At the r²SCAN level, rhombohedral magnesium aluminate (space group R3m) shows an electron DOS effective mass of 0.44 m0, an effective density of states in the conduction band at 300 K of 7.4e+18 per cm³, an energy distance from the lowest conduction band to the next of 0.45 eV, a hole effective mass mh* of 6.8 m0, a DOS effective mass m*_DOS (holes) of 12 m0 and an effective density of states in the valence band at 300 K of 1.1e+21 per cm³.